DFT results

At the r2SCAN meta-GGA level, ruthenium aluminide in Pm-3m (under (112)[11-1] shear, all other stress components relaxed) (remark: not checked against measurements; run without spin, though a magnetic state lies lower at the highest stress; approximate; only a few wavevectors were tested) shows a true stress at the onset of the first instability (soft phonon mode) of 19.1 GPa and an engineering shear strain at the onset of instability of 19.2 %.
At the PBEsol ΔSCF on r2SCAN+rVV10 geometries level, a Cl atom (in Cl5Si2; bonded to Si; one of 5 alike) of reacted Si2Cl6 (split into Cl5Si2 (on O) and Cl (on Ga)) on a-InGaZnO4 functionalized with OH at 6.9 groups/nm² (0.86 nm⁻² coverage) (remark: its lab check passed, but had no case like this; one small patch, and a learned potential made the glass; the surface is metastable, as it has a lower form; other products may be lower) shows an E_B(Cl 2p3/2) (adsorbate-free surface E_vac = 0, calibrated to one experimental line) of 204.95 eV.
According to rev-vdW-DF2 on r2SCAN+rVV10 geometries, lone palladium adatom on suspended monolayer graphene with a subnanometre pore of one missing C6 ring, its 6 rim atoms replaced by oxygen (remark: the same calculation in r2SCAN+rVV10 missed its lab check) has a binding energy at the most stable site, relative to the free atom (positive = bound) of 1.51 eV, an E_TS (through-sheet penetration, free atom = 0) of -0.41 eV, a ΔE_min (ref. adatom on pristine sheet) of -0.21 eV and an energy difference between the penetration transition state and an adatom on the pristine sheet, positive if the transition state is higher of 0.90 eV.
At the harmonic transition-state theory on rev-vdW-DF2 level, BN* dissociation to B* and N* on the Si-terminated CoSi2(111) surface (remark: this method missed its lab check on barriers; the surface itself rearranges; the saddle has no imaginary mode on a rigid slab) shows a log10 of the reverse reaction rate per site in s⁻¹ at unit coverages and 300 °C of 9.2.
At the PBE0-D3(BJ) level, the gas-phase reaction Zr(NMe2)3(OMe) → ZrH(NMe2)3 + HCHO shows a magnitude of the imaginary frequency at the transition state of 62 cm-1, a breaking C-H bond length in the transition state of 2.223 Å, a breaking Zr-O bond length in the transition state of 3.281 Å and a d(Zr-H) of the forming bond in the transition state of 1.924 Å.
At the r2SCAN-D4//ωB97X-D3(BJ) level, the Cl⁻ + CCl2I⁺ ion-pair channel of gas-phase CCl3I under electron impact (remark: not checked against measurements) shows a minimum energy thermochemically required for the reaction at 0 K of 6.89 eV.
At the PBE0-D3(BJ)//ωB97X-D3(BJ) level, the gas-phase dissociative electron attachment e⁻ + toluene → CH2Ph + H⁻ (remark: not checked against measurements) shows a minimum energy thermochemically required for the reaction at 0 K of 3.09 eV.
According to transition-state theory on rev-vdW-DF2//r2SCAN+rVV10, the reaction Si(nBu)(OH)3 → C4H11O3Si* + H* (by O-H scission, opening one of the surface's Si-O bonds; Si(nBu)(OH)3 = butyltrihydroxysilane) on amorphous SiO2 with 4.1 OH per 100 Å² of surface (1.45 nm² slab cell, gas phase at 10 Pa) (remark: this method missed its lab check on sticking probabilities; one patch of a glass that a learned potential made; the slab has a lower form) has an activation energy for reaction out of the adsorbed state from the Arrhenius equation at 250 °C of 0.93 eV, a log10 of the rate constant from the adsorbed state in s⁻¹ at 250 °C of 4.4, a log10 of the rate constant of the reverse reaction in s⁻¹ at 250 °C of 2.5 and a base-10 logarithm of the per-site forward rate in s⁻¹ at 250 °C, assuming no reverse reaction of 0.1.
According to PBE0-D3(BJ), the gas-phase reaction Al(OEt)3 + NH3 → Al(NH2)(OEt)2 + EtOH has a magnitude of the imaginary frequency at the transition state of 971 cm-1, a breaking N-H bond length in the transition state of 1.404 Å, a breaking Al-O bond length in the transition state of 1.874 Å, a d(O-H) of the forming bond in the transition state of 1.150 Å and a d(Al-N) of the forming bond in the transition state of 1.893 Å.
At the LAK level, α-molybdenum disilicide in I4/mmm (remark: not checked against measurements) shows a resistivity–mean free path product for transport along a, constant-λ approximation of 70.3 ×10⁻¹⁶ Ω m², a c-axis ρ₀λ figure of merit in the constant-mean-free-path approximation of 59.2 ×10⁻¹⁶ Ω m² and a direction-averaged ρ₀λ product (constant mean free path approximation) of 66.2 ×10⁻¹⁶ Ω m².
At the rev-vdW-DF2 level, CH3C(CH)(O)O on Ru(10-11) (remark: this method missed its lab check) shows a formation energy referenced to gas-phase CH4, H2O and H2 of 2.18 eV.
At the HSE06-D3(BJ)//r2SCAN+rVV10 level, the reaction BCl3(g) → BCl2* + Cl* (dissociative adsorption; BCl2 goes to the Ge atom and Cl to the Si atom) at the two atoms of one dimer (bare Si and bare Ge) on otherwise H-covered Si(001)-2×1 (2.36 nm² cell) (remark: not checked against measurements) shows an energy of adsorption before reaction, with negative values for bound states of -0.50 eV and an E(product) − E(separated reactants) of -2.19 eV.
According to r2SCAN ΔSCF on r2SCAN+rVV10 geometries, a surface Hf atom (bonded to 6 O, and to O of the adsorbate; 1.2 Å below the adsorbate-free surface's top heavy atom) beside reacted H2O (split into OH (on Hf) and H (on O)) on clean monoclinic HfO2(-111) surface (0.76 nm⁻² coverage) (remark: its lab check passed, but had no case like this; other products may be lower; less sure for a transition metal in a compound) has a ΔBE(Hf 4f7/2) vs. the substrate peak of -0.17 eV, an initial-state Hf 4f7/2 chemical shift referenced to the substrate signal of -0.35 eV and a ΔBE_final(Hf 4f7/2) vs. substrate peak of 0.18 eV.
According to r2SCAN on HSE06 geometries, iron at the titanium position in anatase (titanium dioxide) (charge -1, spin 5/2, about D2d symmetry, nucleus: O with 2 Ti at 1.90 to 1.91 Å and 1 Fe at 2.04 Å, 2.04 Å from the atom with the most spin, mean of 2 alike) (remark: in a test radical the isotropic part was over 25% off the all-electron value) has an isotropic hyperfine parameter a for ¹⁷O of -12.1 MHz and an anisotropic ¹⁷O hyperfine coupling constant b (A∥ = a + 2b) of -2.59 MHz.
According to r2SCAN+rVV10, gadolinium–cerium co-doped tetragonal HfO2 (P42/nmc), on 12.5% and 6.25% of cation sites respectively, with 3.12% of O sites vacant as compensation (no applied stress, one SQS realization with cell contents Hf26Gd4Ce2O62) (remark: the tetragonal cell is distorted, and is tetragonal only on average) has a mass density of 9.925 g/cc and an effective phonon frequency of the polar modes of 253 cm-1.
At the ωB97M-V/SMD//B3LYP-D4 with no outer waters level, the aqueous equilibrium [Co(H2O)6]²⁺ + C6H4N3⁻ ⇌ [Co(C6H4N3)(H2O)5]⁺ + H2O (ligand, in any protonation state: benzotriazole) (remark: this method missed its lab check; the method's mean absolute error on like measurements is 8.1 log units) shows a log K for binding at 25 °C of 7.0 and a standard Gibbs free energy of reaction at 25 °C of -40.1 kJ/mol.